DFT results

We ran GGA-PBEsol on LaFe2PN (space group No. 63) and found that its bulk elastic modulus is 192 GPa.

We ran GGA-PBEsol on a (010) slab of InGaPAs (space group No. 25) (14.2 Å film) and found that its ionization potential (IP) is 4.9 eV.

We ran r²SCAN on a (010) slab of Sc5BiTe4 (space group No. 71) (11.7 Å film) and found that its mean density of states in a window of roughly ±0.2 eV centred on EF is 0.666 states/eV per atom.

When Cd on the In site (Cd_In) (3-fold site) in In2S (space group No. 166) (1 in 16) is calculated with r²SCAN+SOC, the substitutional energy is -0.2 eV.

We ran optB88-vdW on a (11-20) slab of Cs4ZnAs2 (space group No. 166) (15.4 Å film) and found that its electron affinity (EA) is 1.5 eV.

When a (11-20) slab of CaAuAs (space group No. 186) (8.8 Å film) is calculated with HSE, the electron affinity (EA) is 3.3 eV.

We ran PBEsol+DMFT on Rh on the Ca site (Rh_Ca) in CaAl2O4 (space group No. 11) (1 in 4) and found that its highest long-lived on-site d-electron moment in the paramagnetic (PM) phase is 2.729 Bohr magnetons and its largest instantaneous d-shell magnetic moment is 2.773 Bohr magnetons.

We ran GGA-PBEsol on a neutral vacant Cu site (Va_Cu) in TiAgCu4 (space group No. 216) (24-atom cell, from the pure elements) and found that its defect formation enthalpy ΔHf is 1.0 eV.

We ran r²SCAN+SOC on Ag substituting for Ga in V2GaC (space group P63/mmc) (1 in 8) and found that its substitutional energy is 1.3 eV.

When AgBS2 (space group No. 122) is calculated with GGA-PBEsol, the θD from elastic constants is 283.9 K.

We ran rVV10 on Hf2TiSSe5 (space group No. 8) and found that its mean density of states in a window of roughly ±0.4 eV centred on EF is 0.220 states/eV per atom.

When BaPb2Zr3O9 (space group No. 5) is calculated with SevenNet-l3i5 (machine-learned potential), the volume is 15 A^3/atom.

When a neutral Mg antisite on the Zr site (Mg_Zr) in Mg3Zr (space group No. 123) (32-atom cell) is calculated with HSE, the mean density of states in a window of roughly ±0.4 eV centred on EF is 0.490 states/eV per atom.

When HfZrRe4 (space group P63mc) is calculated with vdW-DF-C09, the mean density of states in a window of roughly ±0.4 eV centred on EF is 0.905 states/eV per atom.

When Cr on the Nb site (Cr_Nb) in β-W-type Nb3In (1 in 24) is calculated with r²SCAN (remark: doubtful), the total spin magnetic moment of the cell is 4.267 Bohr magnetons.

When Na2LaSbTe4 (space group No. 10) is calculated with GGA-PBEsol (remark: doubtful), the static dielectric constant is 38.

We ran HSE on a (100) slab of BaAl2S4 (space group No. 97) (15.3 Å film) and found that its average nearest-neighbor distance is 2.398 Å, its film thickness t from the outermost nuclear positions is 14.13 Å and its smallest interatomic separation is 2.249 Å.

We ran GGA-PBEsol on a (11-20) slab of CrN (space group No. 194) (4.0 Å film) and found that its surface energy is 2.9 J/m2.

We ran optB88-vdW on C on the N site (C_N) (site 6 of 8) in Ga2AlB5N8 (space group No. 160) (3.12% C) (remark: doubtful) and found that its total spin magnetic moment of the cell is 0.118 Bohr magnetons and its maximum local spin moment is 0.035 Bohr magnetons.

We ran r²SCAN+rVV10 on Ta2NbMoTe8 (space group No. 44) and found that its lattice parameter along the a axis is 3.667 Å, its cell parameter along the b axis is 27.34 Å and its c lattice constant is 6.350 Å.

We ran PET-MAD-S 1.6 (machine-learned potential) on a (001) slab of Ag4Al5 (space group No. 2) (13.5 Å film) and found that its surface energy is 0.7 J/m2.

We ran HSE on the (001) surface of Sc4O5 (space group I4/m) (4.3 Å film) and found that its calculated Eg is 0.4 eV.

When MnFe5 (space group P6/mmm) is calculated with MGGAC, the mean density of states in a window of roughly ±0.4 eV centred on EF is 1.421 states/eV per atom.

When V substituting for Hf (site 2 of 2) in Hf5NbN6 (space group R32) (1 in 20) is calculated with GGA-PBEsol, the mean density of states in a window of roughly ±0.4 eV centred on EF is 0.300 states/eV per atom.

We ran r²SCAN+D3(BJ) on the (11-20) surface of GeC (space group P-6m2) (8.0 Å film) and found that its work function Φ is 4.9 eV.

When a (010) slab of Zn3S2Te (space group No. 44) (11.9 Å film) is calculated with HSE, the surface energy is 0.5 J/m2.

When a neutral Hf vacancy (site 3 of 3) in Hf3Ta3NbC7 (space group P1) (28-atom cell, from the pure elements) is calculated with r²SCAN, the defect formation enthalpy ΔHf is 6.3 eV.

When Co2AgAl (space group P3m1) is calculated with GGA-PBEsol (remark: without LO-TO splitting), the top zone-centre optical mode is 325 1/cm.

We ran SevenNet-l3i5 (machine-learned potential) on P substituting for O (next to 2 Ge) in Ba2CuGe2O7 (space group P-421m) (1 in 28) and found that its substitutional energy is 5.0 eV.

We ran r²SCAN on Mg3ZnAl (space group C2/m) and found that its smallest interatomic separation is 2.652 Å.

We ran r²SCAN+SOC on the (100) surface of stannite Cu2HgGeS4 (space group I-42m) (10.9 Å film) (remark: doubtful: it includes the strain energy of another functional's geometry) and found that its surface energy is 0.7 J/m2.

When P substituting for Te (site 2 of 2) in Zn5STe4 (space group Cm) (1 in 12) is calculated with r²SCAN, the lattice parameter along the a axis is 7.220 Å, the cell parameter along the b axis is 20.97 Å, the c lattice constant is 4.175 Å, the average nearest-neighbor distance at the 4-coordinate dopant site is 2.314 Å and the relative variation of the volume per atom is -2.621 %.